Formula & Symmetry & Case & Method & Remark & Result \\
\hline
PS2ScSe2 & P1, #1 & - & DFT (r2SCAN) & - & lowest optical phonon at the zone centre (negative if imaginary) 62.96 cm⁻¹ \\
CdIn4MgY6 & P4/mmm, #123 & - & MACE-MPA-0 (machine-learned potential) & - & lowest optical phonon at the zone centre (negative if imaginary) 36.91 cm⁻¹ \\
InGa2Al3N6 & P3m1 & -0.75% biaxial strain in the (0001) plane & DFT (PBEsol) & - & lowest optical phonon at the zone centre (negative if imaginary) 69.66 cm⁻¹ \\
ordered Hg0.4Cd0.6Te & R3m, #160 & - & Stillinger-Weber (force field) & - & lowest optical phonon at the zone centre (negative if imaginary) 24.79 cm⁻¹ \\
InAl4BAs6 & P3m1 & - & DFT (PBEsol) & - & lowest optical phonon at the zone centre (negative if imaginary) 35.68 cm⁻¹ \\
Sr4Al2C & I41/amd & - & SevenNet-l3i5 (machine-learned potential) & - & lowest optical phonon at the zone centre (negative if imaginary) 39.25 cm⁻¹ \\
InO6Sn2Ta & Fm-3m, #225 & - & DFT (PBEsol) & - & lowest optical phonon at the zone centre (negative if imaginary) -200.8 cm⁻¹; onset of strong absorption (10 per μm) 2.971 eV; reflectance at 589 nm 27.47 %; refractive index at 589 nm 3.188; refractive index at 193 nm 1.450; extinction coefficient at 193 nm 1.821 \\
CoNi3V2 & P4/mmm, #123 & - & DFT (r2SCAN) & - & lowest optical phonon at the zone centre (negative if imaginary) 110.9 cm⁻¹ \\
Au2U & P6/mmm, #191 & - & DFT (LDA) & not the ground state & lowest optical phonon at the zone centre (negative if imaginary) 70.83 cm⁻¹ \\
AlBa2Zn & Imm2, #44 & - & DFT (PBEsol) & - & lowest optical phonon at the zone centre (negative if imaginary) 50.19 cm⁻¹ \\
Al9Mo4NiRu2 & P4mm, #99 & - & PET-OMat-S (machine-learned potential) & - & lowest optical phonon at the zone centre (negative if imaginary) -66.63 cm⁻¹ \\
NiPd4In & Cmmm & - & DFT (PBEsol) & - & lowest optical phonon at the zone centre (negative if imaginary) 125.5 cm⁻¹ \\
BaInCuS3 & Cmcm & - & PET-OMAD-S (machine-learned potential) & - & lowest optical phonon at the zone centre (negative if imaginary) 48.75 cm⁻¹ \\
Co3In2Ni3 & R3m, #160 & - & PET-OMat-S (machine-learned potential) & - & lowest optical phonon at the zone centre (negative if imaginary) 52.67 cm⁻¹ \\
AlCr2O6Sc & R3, #146 & - & CHGNet 0.3.0 (machine-learned potential) & - & lowest optical phonon at the zone centre (negative if imaginary) 182.5 cm⁻¹ \\
CoPdSn2 & P-3m1 & - & PET-OMat-S (machine-learned potential) & - & lowest optical phonon at the zone centre (negative if imaginary) 135.3 cm⁻¹ \\